{"formula": "CN", "sg": "P-6m2", "xc": "PET-OMAD-S (machine-learned potential)", "energy relative to the Pnnm structure [meV/atom]": 2941}